Calculated properties

crystal	space group	functional	result
Ba4Pu3MoO12	P-1	r2SCAN+U	calculated E_gap with SO coupling 1.39 eV
bismuth indate	Pnma	r2SCAN shifted to the HSE06 gap + spin-orbit coupling	long-wavelength refractive index 2.37; high-frequency dielectric constant 5.61; optical constant n at 589 nm 2.49; birefringence Δn at long wavelengths 0.056; optical anisotropy Δn (589 nm) 0.060; Abbe number (ν_d) 15
CsNaReH9	Pnma	r²SCAN	E_hull 0.0 meV per atom; cohesive energy of the solid 2.84 eV/atom; theoretical density 4.07 g/cm^3; formation enthalpy with spin-orbit coupling -0.304 eV/atom
C8H12N2O6	P2_1	r2SCAN+rVV10	H–O nearest-neighbor distance 0.97 Å; H–N nearest-neighbor distance 1.03 Å; C–H nearest-neighbor distance 1.07 Å; C–O nearest-neighbor distance 1.23 Å; C–N nearest-neighbor distance 1.33 Å
Cu3Al	Pmmn	r²SCAN	unscreened Drude plasma frequency ħω_p 8.16 eV; smallest eigenvalue of the unscreened plasma frequency tensor 7.58 eV; localised surface plasmon Q factor (−ε_1/ε_2) for 633 nm light 2.7; α_s (opaque sample) 22 %; visible transmittance T_vis at a film thickness of 10 nm 51 %; average interband contribution to Im(ε) in the 800–2500 nm range 21
K4Np3TiS8	R-3m	r2SCAN+rVV10	calculated E_gap with SO coupling 0.00 eV
MgNiIr2B	P4/mmm	r²SCAN	volume magnetization μ_0M 0.17 T; electron spin polarisation at ε_F -63 %
Cu2CoSeO6	P-1	r2SCAN+U shifted to the HSE06 gap	refractive index at 589 nm for light polarized at 37° to b 2.89; refractive index approximately perpendicular to (001) at a wavelength of 589 nm 3.29; RI at 589 nm (vibration direction 40° from a) 3.41